{"formula": "Nb1 O6 Sr1 V1", "sg": "C2/c", "xc": "DFT (r2SCAN)", "V/N [Å3/atom]": 14.2}
{"formula": "Ba1 N2 Zr1", "sg": "I-42d", "xc": "DFT (r2SCAN)", "V/N [Å3/atom]": 19.4}
{"formula": "Ge1 O5 Si1 Zn1", "sg": "C2/c", "xc": "DFT (r2SCAN)", "V/N [Å3/atom]": 10.7}
{"formula": "Ga2 Ge1 N4 W1", "sg": "P3m1", "xc": "DFT (r2SCAN)", "V/N [Å3/atom]": 12.9}
{"formula": "NaMoRe2O6", "sg": "P-1", "xc": "DFT (r2SCAN)", "V/N [Å3/atom]": 11.7}
{"formula": "Ba3Sr6La6Al6Re4O35", "sg": "Immm", "xc": "DFT (r2SCAN)", "V/N [Å3/atom]": 12.8}
{"formula": "Cu3 O3 Sc1", "sg": "I4132", "xc": "DFT (r2SCAN)", "V/N [Å3/atom]": 14.6}
{"formula": "B1 Ga2", "sg": "P-1", "xc": "DFT (r2SCAN)", "V/N [Å3/atom]": 15.5}
{"formula": "Cr1 Nb1 P3", "sg": "C2/m", "xc": "r2SCAN+rVV10", "V/N [Å3/atom]": 14.2}
{"formula": "Al1 Li1 Mn2", "sg": "F-43m", "xc": "DFT (r2SCAN)", "V/N [Å3/atom]": 14.0}
{"formula": "F6 In1 Si1 Tl1", "sg": "Fmm2", "xc": "r2SCAN+rVV10", "V/N [Å3/atom]": 15.8}
{"formula": "Fe1 Hf1 Mn1 N3", "sg": "Cmc21", "xc": "DFT (r2SCAN)", "V/N [Å3/atom]": 11.8}
{"formula": "As1 Au1 Ba2", "sg": "Fm-3m", "xc": "DFT (r2SCAN)", "V/N [Å3/atom]": 31.8}
{"formula": "Hf3 Mn4 Ni9", "sg": "P-3m1", "xc": "DFT (r2SCAN)", "V/N [Å3/atom]": 13.0}
{"formula": "CuFe5N4", "sg": "P-4m2", "xc": "DFT (r2SCAN)", "V/N [Å3/atom]": 11.1}
{"formula": "Ar1 Se2", "sg": "P6/mmm", "xc": "r2SCAN+rVV10", "V/N [Å3/atom]": 44.5}
{"formula": "Cu3Zn3In", "sg": "P21/m", "xc": "DFT (r2SCAN)", "V/N [Å3/atom]": 14.2}
{"formula": "Cr2 In1 Si1", "sg": "Amm2", "xc": "DFT (r2SCAN)", "V/N [Å3/atom]": 18.2}
{"formula": "Al2 Fe1 Rh1", "sg": "Pmmn", "xc": "DFT (r2SCAN)", "V/N [Å3/atom]": 13.2}
{"formula": "As5 La1 Si3", "sg": "Cmcm", "xc": "r2SCAN+rVV10", "V/N [Å3/atom]": 23.3}
{"formula": "Au1 F3 Mn1", "sg": "P1", "xc": "r2SCAN+U", "V/N [Å3/atom]": 14.0}
{"formula": "B1 P1 Se3 Te1", "sg": "P1", "xc": "r2SCAN+rVV10", "V/N [Å3/atom]": 27.7}
{"formula": "Co5Ge", "sg": "P21/m", "xc": "DFT (r2SCAN)", "V/N [Å3/atom]": 11.3}
{"formula": "Fe3 Nb5", "sg": "P4/mmm", "xc": "DFT (r2SCAN)", "V/N [Å3/atom]": 15.7}